DFT results

At the HSE06-D3(BJ)//r2SCAN+rVV10 level, the reaction O-H* + Hf(NMe2)4 → O-Hf(NMe2)3* + HNMe2 (Hf(NMe2)4 = tetrakis(dimethylamido)hafnium) at a full inhibitor layer of pivalic acid (bound by tBuCOOH + OH* → C5H9O2* + H2O; 2.8 per nm²) on amorphous SiO2 with 4.1×10¹⁴ OH/cm² (1.45 nm² cell) (remark: not checked against measurements; an unconfirmed saddle; one patch of a glass that a learned potential made; the slab has a lower form) shows a transition-state energy (relative to the separated reactants) of -0.23 eV and an activation barrier (from the adsorbed state) of 0.53 eV.
According to HSE06 ΔSCF on r2SCAN geometries, a Zn atom (with a share of the trapped electrons; neighbours O at 2.01 and 2.12 Å; nearest metal Zn at 2.44 Å; 1.78 Å from the defect) at an O vacancy (charge 0; the missing O was bonded to 1 Ga and 2 Zn; nearest metals Zn at 1.8 Å, Zn at 2.4 Å, Ga at 3.5 Å, Zn at 3.6 Å and Zn at 3.6 Å) in am-InGaZnO4 (remark: not checked against measurements; a learned potential made the glass; it may ionize in a larger cell; includes a lasting rearrangement of the glass) has a core-level Zn 2p binding-energy shift (relative to its element's mean in the defect-free film) of -0.23 eV.
According to rev-vdW-DF2//r2SCAN+rVV10, the etch step F2(g) → F (on a further Si and a further Si) + F (on a further Si), with the surface's Si-Si parted (the first reaction of F2 near the Ge-Si back bond of (*Si)GeF3; once the site has reacted with 2 F2; Ge in place of the reacting Si atom) on dimer-reconstructed Si(100)-(2×1) surface with each dimer atom capped by one F (1.18 nm² cell) (remark: r2SCAN+rVV10 missed its lab check on barriers; another bond may react more easily; the saddle may be that of another motion) has an activation barrier (from the adsorbed state) of 0.06 eV, a transition-state energy (relative to the separated reactants) of -0.04 eV, a reverse barrier of 5.38 eV and an overall barrier (largest rise from any state to a later one) of 0.06 eV.
According to ωB97M-V//ωB97X-D3(BJ), Mo(NH2)⁺(g) → Mo(g) + NH2⁺(g) (remark: not checked against measurements) has a dissociation energy at 0 K of 7.12 eV.
At the RPBE//rev-vdW-DF2 level, the reaction Ru(chd)(CO)3* → Ru(chd)(CO)2* + CO* on Ru(0001) precovered with 7.5 H per nm² (1.59 nm² cell, chd: 1,3-cyclohexadiene) shows an activation barrier from the adsorbed reactant of 0.06 eV, an energy of the transition state relative to the gas-phase reactant of -0.83 eV and an energy of the transition state less that on the clean surface, both relative to the gas of 0.22 eV.
According to harmonic transition-state theory on RPBE//rev-vdW-DF2, SiClF2(ads) → SiF2(ads) + Cl(ads) on Si-terminated IrSi(011) (axes b < a < c) has a log10 of the forward rate constant in s⁻¹ (200 °C) of 11.8, a log10 of the forward rate constant in s⁻¹ (300 °C) of 11.9, a log10 of the forward rate constant in s⁻¹ (400 °C) of 12.0 and a log10 of the backward rate constant in s⁻¹ (300 °C, per site at unit coverages) of 6.6.
According to PBEsol on r2SCAN geometries, Si on Ti's site in TiN (Fm-3m) (remark: not checked against measurements) has a solution energy (against bulk Si and bulk Ti) of 3.47 eV.
At the r2SCAN with HSE06 band edges level, a boron-for-silicon substitution in 3C-SiC (in the growth that favours it most, with chemical potentials relative to the elements of -0.16 eV for B and -0.59 eV for Si) (remark: not checked against measurements) shows a formation energy with Fermi level at valence band top (charge -1) of 3.03 eV and a formation energy with Fermi level in mid gap of 1.92 eV.
At the r2SCAN+rVV10 level, acetic acid adsorbed on bare monoclinic HfO2(001) (coverage 0.95 per nm², intact) (remark: the surface is metastable, as it has a lower form; at best metastable, as a reacted form is lower in r2SCAN+rVV10; a bond of the surface opens) shows a shortest bond from adsorbate O to surface Hf of 1.99 Å, a shortest bond from adsorbate C to surface O of 1.41 Å, a shortest hydrogen bond (O-H···O, from the adsorbate's H to the acceptor) of 2.20 Å, a largest change in C-O bond length on adsorption of 0.143 Å, a largest change in O-H bond length on adsorption of 0.009 Å and a largest change in C-C bond length on adsorption of 0.006 Å.
According to r2SCAN on HSE06 geometries, antisite silicon on the nitrogen sublattice neighboring an oxygen interstitial defect in β-Si3N4 (charge 0, spin 1/2, on the N site with 3 Si at a mean 1.74 Å, about C1 symmetry, nucleus: Si with 1 O at 1.65 Å and 3 N at 1.70 to 1.81 Å, 2.64 Å from the atom with the most spin) (remark: this charge is never the stable one) has a net spin on the atom (in its Voronoi cell) of 0.042 electrons.
At the PBEsol on r2SCAN geometries level, Mn migration by the vacancy mechanism in NiAl (Pm-3m) (on Ni's site, paired with a vacancy of Ni) shows a magnetic moment of Mn (at the transition state) of 1.65 μB.
At the HISS level, an O dangling bond (backed by one Si) with F in place of the O near the interface of SiO2 on Si(001) (model 3) (5.4 Å into the amorphous SiO2 from interface 1) (remark: one site in one model; shallow levels aren't counted) shows a stable charge across the gap of Si of 0.00 e.
At the RPBE//rev-vdW-DF2 level, the reaction MoCp(CO)2(NO)* → Mo(CO)2(NO)* + (Cp)* on Mo(321) precovered with 1.8 (Cp) per nm² (1.67 nm² cell) (remark: an adsorbed state may be short-lived; the barrier may be far too high, as the path may not begin at the reactant's lowest pose) shows an activation barrier from the adsorbed reactant of 2.12 eV.
According to DFT (r2SCAN), Hf0.5Zr0.5O2:Gd (Pca2₁, 6.25% cation-site substitution, 1.56% of O sites vacant for charge balance) ((001) film at -2% biaxial strain, one quasi-random Hf15Zr15Gd2O63 cell) (remark: not checked against measurements; 4f levels left out) has a theoretical band gap (counting any defect levels) of 3.86 eV.
According to r2SCAN+rVV10, Mg on free-standing graphene with a quadruple vacancy formed by removing one C and its three nearest neighbours (where it lands) (remark: this method missed its lab check) has a distance from the sheet's mid-plane of 0.32 Å.
According to ωB97M-V/C-PCM//B3LYP-D4 with no outer waters, WO2(OH)2(H2O)2 + C2H2O4 = WO(C2O4)(OH)2(H2O) + 2 H2O (aqueous) (ligand, in any protonation state: oxalate) (remark: not checked against measurements, and ωB97M-V/SMD's mean absolute error on binding constants is 8.1 log units) has a log10 of the equilibrium constant at 25 °C of 4.3.